DFT results

r2SCAN+SOC gives monoclinic Ti3Ta2C4 in C2/m a N(E) within ~0.2 eV of EF of 0.290 states/eV per atom.
HSEsol+SOC gives NbW2Mo in Fm-3m a N(E) within ~0.2 eV of EF of 0.327 states/eV per atom and a Fermi velocity averaged over the Fermi surface of 8.582 10⁵ m/s.
hybrid DFT (HSE06) gives the (110) face of tetragonal V4MnAl in P4/mmm (t_film = 4.2 Å) a N(E) within ~0.2 eV of EF of 0.924 states/eV per atom.
DFT (LDA) predicts that the (010) surface of NiCu4Al2 in Cm (7.1 Å film) has a N(E) within ~0.2 eV of EF of 0.375 states/eV per atom.
DFT-PBEsol predicts that the (010) face of monoclinic Pb6Se5 in C2/m (t_film = 19.0 Å) has a N(E) within ~0.2 eV of EF of 0.272 states/eV per atom.
DFT (LDA) gives the (101) face of tetragonal MgSc2Ge2 in P4/mbm (t_film = 12.0 Å) a N(E) within ~0.2 eV of EF of 0.476 states/eV per atom.
DFT-PBEsol predicts that the (100) face of monoclinic Ni4Au2Sn7 in C2/m (t_film = 6.6 Å) has a N(E) within ~0.2 eV of EF of 0.636 states/eV per atom.
DFT (LDA) predicts that the (100) surface of YCu2Ga2 in P4/nmm (8.1 Å film) (remark: doubtful) has a N(E) within ~0.2 eV of EF of 0.485 states/eV per atom.
r2SCAN+rVV10 predicts that the (11-20) face of trigonal Ti2Ni3Cu in P-3m1 (t_film = 4.1 Å) has a N(E) within ~0.2 eV of EF of 0.910 states/eV per atom.
rev-vdW-DF2 predicts that the (100) face of orthorhombic AuAg in Pmma (t_film = 11.9 Å) has a N(E) within ~0.2 eV of EF of 0.301 states/eV per atom.
DFT (r2SCAN) gives the (110) face of tetragonal Co4PdAl5 in P4/mmm (t_film = 7.9 Å) a N(E) within ~0.2 eV of EF of 0.688 states/eV per atom.
DFT (r2SCAN) gives the (10-10) face of trigonal Mg3RhAg2 in P-3m1 (t_film = 11.8 Å) a N(E) within ~0.2 eV of EF of 0.368 states/eV per atom.
DFT (r2SCAN) gives the (110) face of tetragonal Au5Zn4Al in P4/mmm (t_film = 8.9 Å) a N(E) within ~0.2 eV of EF of 0.258 states/eV per atom.
DFT (LDA) predicts that the (100) face of monoclinic LaZnAl in C2/m (t_film = 7.6 Å) has a N(E) within ~0.2 eV of EF of 0.869 states/eV per atom.
rev-vdW-DF2 gives the (010) face of monoclinic Ta3NbV in C2/m (t_film = 9.1 Å) a N(E) within ~0.2 eV of EF of 1.455 states/eV per atom.
DFT (r2SCAN) predicts that the (100) surface of Ni2CuIn in I4/mmm (3.8 Å film) has a N(E) within ~0.2 eV of EF of 0.799 states/eV per atom.
DFT-PBEsol predicts that the (100) face of tetragonal SrPdSb in I41md (t_film = 11.2 Å) has a N(E) within ~0.2 eV of EF of 0.510 states/eV per atom.
HSEsol predicts that HfNb2B4 in Immm has a N(E) within ~0.2 eV of EF of 0.132 states/eV per atom.
DFT (r2SCAN) gives the (001) surface of Ca2ScO3 in Immm (19.7 Å film) a N(E) within ~0.2 eV of EF of 0.300 states/eV per atom.
HSE12s predicts that a slab model of the (010) surface of ZrRuIn (~12 Å slab cut parallel to {001} of the tetragonal parent structure, with Zn occupying the outermost In sites) has a N(E) within ~0.2 eV of EF of 0.605 states/eV per atom.
r2SCAN+D3(BJ) gives monoclinic Cu2Sb2Se5 in C2/m a N(E) within ~0.2 eV of EF of 0.532 states/eV per atom.
r2SCAN+rVV10 predicts that the (110) face of cubic Mn2IrAl in F-43m (t_film = 8.3 Å) has a N(E) within ~0.2 eV of EF of 0.403 states/eV per atom, a spin polarization around the Fermi energy of 5.44 % and a largest single-site spin moment (m_max) of 4.187 μ_B.
hybrid DFT (HSE06) predicts that the (100) surface of VCuAl in P4/nmm (7.6 Å film) has a N(E) within ~0.2 eV of EF of 0.282 states/eV per atom.
hybrid DFT (HSE06) predicts that the (100) face of tetragonal MoCo2Ni in I-4m2 (t_film = 5.3 Å) has a N(E) within ~0.2 eV of EF of 0.263 states/eV per atom, a spin polarization around the Fermi energy of -25.89 % and a largest single-site spin moment (m_max) of 2.170 μ_B.
v2-sregTM predicts that a slab model of the (100) surface of NbPd (roughly 9 angstroms thick, using the ordered phase's crystallographic axes, outermost niobium atoms replaced by hafnium) has a N(E) within ~0.2 eV of EF of 0.684 states/eV per atom.
DFT (r2SCAN) gives the (0001) surface of Fe2Co3 in R-3m (10.1 Å film) (remark: not the ground state) a N(E) within ~0.2 eV of EF of 0.919 states/eV per atom, a spin polarization around the Fermi energy of -70.91 % and a largest single-site spin moment (m_max) of 2.864 μ_B.
DFT-PBEsol gives the (110) surface of MgSc3Pd2 in P4/mmm (9.5 Å film) a N(E) within ~0.2 eV of EF of 0.968 states/eV per atom.
hybrid DFT (HSE06) predicts that the (110) surface of Fe4NiAl5 in P4/mmm (4.0 Å film) (remark: doubtful) has a N(E) within ~0.2 eV of EF of 0.301 states/eV per atom and a spin polarization around the Fermi energy of -15.62 %.
DFT (r2SCAN) predicts that CsCo2S2 in I4/mmm has a N(E) within ~0.2 eV of EF of 0.532 states/eV per atom, a spin polarization around the Fermi energy of -79.77 % and a largest single-site spin moment (m_max) of 2.215 μ_B.
DFT-PBEsol gives hexagonal Ta4GaAlC2 in P-6m2 a N(E) within ~0.2 eV of EF of 0.349 states/eV per atom, a Hill shear modulus of 129.5 GPa, a Hill Young's modulus EH of 321.9 GPa, an elastic modulus C11 of 360.8 GPa, an elastic modulus C12 of 116.4 GPa and an elastic modulus C13 of 145.7 GPa.
OFR2 gives the (001) face of tetragonal YCo4Sn2Ge4 in I-42m (t_film = 8.3 Å) a N(E) within ~0.2 eV of EF of 0.605 states/eV per atom.
hybrid DFT (HSE06) gives the (100) face of monoclinic Pd6Au2Ag in C2/m (t_film = 8.4 Å) a N(E) within ~0.2 eV of EF of 0.719 states/eV per atom.